DFT-LDA gives the Cd_In defect in Bi1 In1 O2 [R-3m, no. 166] (on 1 of 7 sublattice sites) (remark: doubtful) a substitution energy E_sub of 1.28 eV.
DFT (PBEsol) gives the Ge_Si defect in Ir1 Si1 Sr1 [P213, no. 198] (on 1 of 8 sublattice sites) a substitution energy E_sub of 0.38 eV.
r2SCAN+SOC gives the Li_Nb defect in 1T-NbS2 (on 1 of 9 sublattice sites) (remark: doubtful: it includes the strain energy of another functional's geometry) a substitution energy E_sub of 1.21 eV.
SevenNet-0 (machine-learned potential) gives C substituting for O (site 5 of 5) in Y2GeO5 [C2/c] (1 in 20) a substitution energy E_sub of 7.46 eV.
PET-OMat-S (machine-learned potential) predicts that the Ru_Ti defect in S2 Ti1 [I41/amd, no. 141] (on 1 of 8 sublattice sites) has a substitution energy E_sub of 3.27 eV.
DFT (PBEsol) gives the Hf_Ba defect (site 2 of 3) in Ba3 La1 O12 Ti4 [P4/mmm, no. 123] (on 1 of 6 sublattice sites) a substitution energy E_sub of 2.45 eV.
MACE-MPA-0 (machine-learned potential) gives the Fe_Ti defect (site 1 of 2) in ordered Hf0.4Zr0.2Ti0.4S2 [P3m1, no. 156] (on 1 of 6 sublattice sites) (remark: doubtful: it includes the strain energy of another functional's geometry) a substitution energy E_sub of 3.84 eV.
HSE06 hybrid DFT predicts that the Pb_In defect in thortveitite-type In2Si2O7 (on 1 of 6 sublattice sites) has a substitution energy E_sub of 2.71 eV.
DFT (PBEsol) predicts that the Sb_Si defect in Si3 Ti5 [P63/mcm, no. 193] (on 1 of 18 sublattice sites) has a substitution energy E_sub of 0.93 eV.
SCAN+rVV10 gives Te substituting for Br in CsTlBr2 [R-3m] (1 in 14) (remark: doubtful: it includes the strain energy of another functional's geometry) a substitution energy E_sub of 3.02 eV.
DFT (PBEsol) predicts that the Ba_K defect in F6 K2 Tc1 [P-3, no. 147] (on 1 of 6 sublattice sites) has a substitution energy E_sub of -2.67 eV.
r2SCAN+D3(BJ)-ATM predicts that the Hf_Ca defect in Ca1 Cu1 Ge2 Pt1 [I-4m2, no. 119] (on 1 of 5 sublattice sites) has a substitution energy E_sub of 1.31 eV.
DFT-LDA gives the Mg_Ti defect (6-fold site) in Al1 C2 Ti3 [P63/mmc, no. 194] (on 1 of 24 sublattice sites) (remark: doubtful: it includes the strain energy of another functional's geometry) a substitution energy E_sub of 4.32 eV.
r2SCAN-L predicts that the Fe_Ru defect in K1 O3 Ru1 [R-3m, no. 166] (on 1 of 8 sublattice sites) (remark: doubtful: it includes the strain energy of another functional's geometry) has a substitution energy E_sub of -0.38 eV.
r2SCAN meta-GGA predicts that I substituting for Se in Rh2AgSe4 [I41/amd] (1 in 16) has a substitution energy E_sub of 0.19 eV.
r2SCAN+rVV10 predicts that the As_P defect (4-fold site) in CaBe2Ge2-type ThCo2P2 (on 1 of 12 sublattice sites) (remark: doubtful: it includes the strain energy of another functional's geometry) has a substitution energy E_sub of 0.84 eV.